First-principles data

compound & symmetry & system & functional & remark & ΔE$_f$ [eV per atom] \\
\hline
RbYS$_2$ & R$\bar{3}$m & - & DFT-r2SCAN & - & -2.18 \\
HfTiSi$_4$ & Amm2 & - & DFT (LDA) & doubtful: it includes the strain energy of another functional's geometry & -0.66 \\
GaAl$_3$Sb$_4$ & R3m & - & DFT-PBE & - & -0.16 \\
MnCo$_3$ & Pm$\bar{3}$m & - & DFT-PBEsol & - & 0.02 \\
LaYC2I2 & Cm & - & optB88-vdW & - & -1.18 \\
Ga$_3$B$_3$AsSb$_5$ & Cm & - & DFT (LDA) & - & 0.23 \\
Mg$_8$ZnCdO$_{10}$ & C2/m & - & revPBE & doubtful: it includes the strain energy of another functional's geometry & -2.29 \\
Sr4Ti2NbSnO12 & I4/mmm & - & DFT-PBE & - & -2.83 \\
Hf3S4Se2 & C2/m & - & r2SCAN+D3(BJ) & - & -1.78 \\
Th2FeReB8 & Amm2 & - & SCAN & doubtful: it includes the strain energy of another functional's geometry & -0.54 \\
Li$_4$Fe$_4$PAs$_3$ & Amm2 & - & DFT-PBEsol & - & -0.54 \\
ZnSnAsP & Cc & - & DFT-PBEsol & - & -0.17 \\
MgZnO2 & C2/m & - & DFT-r2SCAN & - & -2.26 \\
TaMnFe4 & P63mc & - & revPBE & doubtful: it includes the strain energy of another functional's geometry & -0.04 \\
PbHgTe$_2$ & R3m & 2D form, 1L & PET-OMat-S+D3(BJ) (machine-learned potential) & - & 0.05 \\
In$_4$P$_3$Sb & P$\bar{4}$3m & - & DFT-PBEsol & - & -0.13 \\